At the transition-state theory on rev-vdW-DF2//r2SCAN+rVV10 (no better than guessing on published processes) level, the initial uptake of MoOF4 after the inhibitor (dimethylamino)trimethylsilane (100 Pa; a layer with a one-molecule gap in each cell wherever it stays) on clean Mo(110) vs. amorphous SiO2 with 4.1 OH/nm² (10 Pa precursor partial pressure) (remark: this method missed its lab check on sticking probabilities; first steps on ideal surfaces, not a film's selectivity; one patch of a glass that a learned potential made; the slab has a lower form; this approach missed its lab check on selectivity; uptake on Mo(110) may be too high) shows a lg of the substrate-to-substrate uptake rate ratio, Mo(110) divided by SiO2, T = 250 °C of 7.2.